{"compound": "BaFLiTe", "space_group": "P4/nmm", "method": "r²SCAN", "shear modulus G [GPa]": 23, "E [GPa]": 56}